Computed values

formula  space group  case  method  remark  theoretical electronic band gap [eV]  experiment
Mg3ZnO4  P4/mmm, No. 123  pressurized to 2.5 GPa  PBE+D3  -  2.7  -
SrBiO3  P2_1/c, No. 14  under biaxial strain of +1.5% in the (001) plane  HSE06@PBE  -  1.1  -
Cd3HgTe4  P3m1, No. 156  -  HSE06@PBE  -  0.9  Cd0.75Hg0.25Te (alloy, F-43m): optical gap = 1.03 eV (film, electrodeposited, annealed at 300 C, optical absorption)
SrCaTi2O6  Cmcm, No. 63  under biaxial strain of +1% in the (001) plane  PBE0  -  4.2  -
Ga3Al3As2Sb4  Cm, No. 8  -  HSE06@PBE  -  1.0  -
LaSnAlTiO6  F-43m  -  AM05  -  2.0  -
Ga6Al2P7As  P3m1, No. 156  -  HSE06@PBE  -  2.0  -
SnSi2O6  C2  on the lattice of GeSi2O6  PBEsol+D3(BJ)  -  3.4  -
cubic spinel Ge3N4  -  -  HSE06@PBE  -  3.1  -
tetragonal GeO2  -  -  PW91  -  1.5  band gap = 4.68 eV (rutile)
cubic ZrO2  Fm-3m  at 6 GPa  HSE06@PBE  -  5.4  ZrO2 (cubic fluorite, Fm-3m) at ambient pressure: band gap = 5.8 eV (indirect)
macedonite (PbTiO3)  -  pressurized to 10 GPa  WC  -  1.5  -
PtSi  P63mc  -  SCAN  -  0.0  PtSi (B31, Pnma): band gap = 0 eV (a metal, no gap)
Ge5Si3  P3m1, No. 156  -  GFN1-xTB (tight binding)  doubtful: the gap is so narrow that the bands may be crossed or inverted  0.1  -
Sc5InN6  P-3m1, No. 164  -  DFT (LDA)  -  0.2  -
Hf2ZrRuN4  Pmmm, No. 47  -  DFT-PBE  -  0.0  -